According to DFT (r2SCAN), Ru4Na3O12 (R-3) has a net magnetic moment μ of 0.0 μB/atom.
At the DFT (PBEsol) level, NaLaNi4In4 (P2/m) shows a net magnetic moment μ of 0.0 μB/atom.
According to r²SCAN+rVV10, ScCsTeSe (C2/c) has a net magnetic moment μ of 0.0 μB/atom.
At the DFT (r2SCAN) level, BePt7Mn8 (I4/mmm) shows a net magnetic moment μ of 0.0 μB/atom.
At the r²SCAN+rVV10 level, InAuBaS3 (Cmcm) shows a net magnetic moment μ of 0.0 μB/atom.
According to DFT (r2SCAN), LuRbO2 (R-3m) has a net magnetic moment μ of 0.0 μB/atom.
At the DFT (r2SCAN) level, Mo2Ta2Mg3Si2N10 (P-3m1) shows a net magnetic moment μ of 0.0 μB/atom.
At the DFT (r2SCAN) level, Nb2RhBa2TlO9 (P-3m1) shows a net magnetic moment μ of 0.0 μB/atom.
According to r²SCAN+U+rVV10, CoMoTeO6 (P21212) has a net magnetic moment μ of 0.0 μB/atom.
According to r²SCAN+rVV10, Zr12CsGe12Sb8Te4 (Fmmm) has a net magnetic moment μ of 0.0 μB/atom.
At the DFT (r2SCAN) level, BaThAs2 (R-3m) shows a net magnetic moment μ of 0.0 μB/atom.
According to HSE06+D3, dirubidium sulfide (P6_3/mmc) has a net magnetic moment μ of 0.0 μB/atom.